When the (110) surface of diamond-cubic Ge (Fd-3m) (8.0 Å film, hydrogen-capped) is calculated with PBE, the surface energy relative to the bulk and H2 molecules is 0.247 J/m².
We ran LDA on the (11-20) face of ordered Si0.5Ge0.5 (R-3m) (6.0 Å film, hydrogen-capped) (remark: doubtful: it includes the strain energy of another functional's geometry) and found that its surface energy relative to the bulk and H2 molecules is 0.104 J/m².
We ran PBE+D3(BJ) on the (110) face of 3C-SiC (6.2 Å film, hydrogen-capped) and found that its surface energy relative to the bulk and H2 molecules is 0.187 J/m².
We ran WC on the (110) face of Si-III (4.7 Å film, hydrogen-capped) (remark: doubtful: it includes the strain energy of another functional's geometry) and found that its surface energy relative to the bulk and H2 molecules is 0.135 J/m².